When H2O on W(110) precovered with 0.5 ML O in threefold hollow sites, (2×1) cell (adsorbed as the whole molecule, 0.88 per square nanometre) is calculated with r2SCAN+rVV10, the surface distortion energy is 0.16 eV, the E(adsorbate in adsorbed geometry) − E(relaxed free adsorbate) is 0.02 eV, the E_int between the deformed adsorbate and surface is -0.92 eV, the nonlocal correlation contribution to the adsorption energy (dispersion) is -0.16 eV, the ΔZPE of adsorption is 0.09 eV and the highest harmonic vibrational frequency of the adsorbate is 3775 cm^-1.
We ran r2SCAN+rVV10 on Mn2(CO)10 on the bare copper (111) surface (adsorbed as the whole molecule, 0.67 per square nanometre) (remark: at best metastable, as a reacted form is lower in r2SCAN+rVV10) and found that its surface distortion energy is 0.00 eV, its E(adsorbate in adsorbed geometry) − E(relaxed free adsorbate) is 0.01 eV, its E_int between the deformed adsorbate and surface is -0.60 eV and its nonlocal correlation contribution to the adsorption energy (dispersion) is -0.52 eV.
When SiH2(NEt2)2 adsorbed on bare Si0.5Ge0.5(100), with buckled dimers (p(2×2)) (adsorbed as the whole molecule, 0.41 per square nanometre) is calculated with r2SCAN+rVV10 (remark: one random arrangement of the alloy), the surface distortion energy is 0.47 eV, the E(adsorbate in adsorbed geometry) − E(relaxed free adsorbate) is 0.67 eV, the E_int between the deformed adsorbate and surface is -2.96 eV and the nonlocal correlation contribution to the adsorption energy (dispersion) is -0.70 eV.
When HNMe2 adsorbed on TiN(111), with a full layer of NH in the places of the next N (adsorbed as the whole molecule, 1.08 per square nanometre) is calculated with r2SCAN+rVV10 (remark: an idealized termination), the surface distortion energy is 0.04 eV, the E(adsorbate in adsorbed geometry) − E(relaxed free adsorbate) is 0.00 eV, the E_int between the deformed adsorbate and surface is -0.47 eV and the nonlocal correlation contribution to the adsorption energy (dispersion) is -0.25 eV.
We ran r2SCAN+rVV10 on SiMeCl3 adsorbed on Ru(0001), with a quarter layer of O in hcp hollows (2×2) (coverage 0.99 per nm², intact) (remark: at best metastable, as a reacted form is lower in r2SCAN+rVV10) and found that its surface distortion energy is 0.03 eV, its E(adsorbate in adsorbed geometry) − E(relaxed free adsorbate) is 0.06 eV, its E_int between the deformed adsorbate and surface is -0.96 eV and its nonlocal correlation contribution to the adsorption energy (dispersion) is -0.49 eV.
We ran r2SCAN+rVV10 on PH3 adsorbed on amorphous Si2N2O with 1.7 NH2, 3.4 OH and 3.4 NH per nm² (coverage 0.85 per nm², intact) (remark: one small patch, and a learned potential made the glass; the surface is metastable, as it has a lower form) and found that its surface distortion energy is 0.01 eV, its E(adsorbate in adsorbed geometry) − E(relaxed free adsorbate) is 0.00 eV, its E_int between the deformed adsorbate and surface is -0.35 eV, its nonlocal correlation contribution to the adsorption energy (dispersion) is -0.16 eV, its ΔZPE of adsorption is 0.05 eV and its highest harmonic vibrational frequency of the adsorbate is 2431 cm^-1.
We ran r2SCAN+rVV10 on MoO2Cl2 adsorbed on fluorinated β-Ga2O3(010) with 2.9 terminal and 8.7 bridging F per nm² (adsorbed as the whole molecule, 0.73 per square nanometre) (remark: the surface is metastable, as it has a lower form) and found that its surface distortion energy is 0.66 eV, its E(adsorbate in adsorbed geometry) − E(relaxed free adsorbate) is 0.92 eV, its E_int between the deformed adsorbate and surface is -3.33 eV, its nonlocal correlation contribution to the adsorption energy (dispersion) is -0.45 eV, its ΔZPE of adsorption is 0.05 eV and its highest harmonic vibrational frequency of the adsorbate is 1054 cm^-1.
We ran r2SCAN+rVV10 on atomic H adsorbed on bare θ-TaN(0001), ending in Ta (1.12/nm² coverage) (remark: the surface is metastable, as it has a lower form) and found that its surface distortion energy is 0.01 eV, its E_int between the deformed adsorbate and surface is -3.81 eV, its nonlocal correlation contribution to the adsorption energy (dispersion) is -0.04 eV, its ΔZPE of adsorption is 0.21 eV and its highest harmonic vibrational frequency of the adsorbate is 1148 cm^-1.